Computed values

DFT (PBEsol) gives Sn2PbSi5 (No. 111) (-2.25% uniaxial strain along [001], other dimensions held) (remark: without LO-TO splitting) an ω_max(Γ) of 434 cm-1.

DFT (PBEsol) predicts that RbLiZnO2 (No. 156) (remark: without LO-TO splitting) has an ω_max(Γ) of 551 cm-1.

DFT (PBEsol) predicts that MoGe (No. 198) (remark: without LO-TO splitting) has an ω_max(Γ) of 308 cm-1.

r2SCAN meta-GGA gives GaAlN2 (Pmmn) (at 2 GPa) (remark: without LO-TO splitting) an ω_max(Γ) of 713 cm-1.

BLYP predicts that NiGaP (No. 216) (remark: without LO-TO splitting) has an ω_max(Γ) of 192 cm-1.

PET-OMAD-S (machine-learned potential) gives TaV2Mo5 (No. 139) (on the lattice of TaNb2Mo5) (remark: without LO-TO splitting) an ω_max(Γ) of 265 cm-1.

PET-OMat-S (machine-learned potential) gives hexagonal Mn3Ge (P63/mmc) (+1.6% biaxial strain in the (0001) plane) (remark: without LO-TO splitting) an ω_max(Γ) of 276 cm-1.

r2SCAN meta-GGA gives MgCaO2 (No. 166) (remark: without LO-TO splitting) an ω_max(Γ) of 529 cm-1.

PET-OMAD-S (machine-learned potential) predicts that Ca2AgSi (No. 225) (remark: without LO-TO splitting) has an ω_max(Γ) of 220 cm-1.

HSE06 hybrid DFT gives Ba2CaCl6 (No. 189) (remark: without LO-TO splitting) an ω_max(Γ) of 231 cm-1.

DFT (PBEsol) gives Al4BAs3Sb2 (No. 160) (at 1 GPa) (remark: without LO-TO splitting) an ω_max(Γ) of 607 cm-1.

HSE06+D3(BJ) predicts that Sr3Bi2S4Te2 (No. 166) (remark: without LO-TO splitting) has an ω_max(Γ) of 285 cm-1.

DFT (PBEsol) predicts that MnGeN2 (No. 194) (on the lattice of CoGeN2) (remark: without LO-TO splitting) has an ω_max(Γ) of 779 cm-1.

DFT (PBEsol) gives Ca2YS3 (No. 164) (remark: without LO-TO splitting) an ω_max(Γ) of 307 cm-1.

PET-MAD-S 1.6 (machine-learned potential) gives defect chalcopyrite MgGa2Se4 (remark: without LO-TO splitting) an ω_max(Γ) of 288 cm-1.

r2SCAN meta-GGA gives KBaSeI (No. 123) (remark: without LO-TO splitting) an ω_max(Γ) of 152 cm-1.